The (110) surface of La2AlSi (space group P21/m) (10.0 Å film) was studied in HISS, where its electron work function equals 2.7 eV.
A film, in (100) orientation, of ZrAu2Al2 (approximately 8 Å thick, with Sn on the outermost Al sites) was studied in rMS-RPBEl, where its electron work function equals 4.5 eV.
Within r2SCAN meta-GGA, a film, in (10-10) orientation, of Zr2NiZn3 (slab thickness of about 9 Å, indexed in the ordered cell, Zn atoms nearest the surface replaced with Hg) (remark: doubtful) is found to have an electron work function of 3.8 eV.
The (001) surface plane of SrCu2In5 (space group C2/m, no. 12) (t_film = 12.1 Å) was studied in DFT (PBEsol), where its electron work function equals 4.3 eV.
Within BEEF-vdW, the (010) surface of K2Cd3SnP4 (space group Cm) (6.4 Å film) is found to have an electron work function of 4.4 eV.
Within v2-sregTM, a film, in (100) orientation, of MoAl (approximately 8 Å thick, with Si on the outermost Al sites) is found to have an electron work function of 4.2 eV.
Within DFT (PBEsol), the (110) surface plane of MnFe3 (space group P4/mmm, no. 123) (t_film = 7.8 Å) is found to have an electron work function of 5.0 eV.
Within r2SCAN meta-GGA, the (110) surface of CuAuSn (space group F-43m) (8.6 Å film) (remark: doubtful) is found to have an electron work function of 4.6 eV.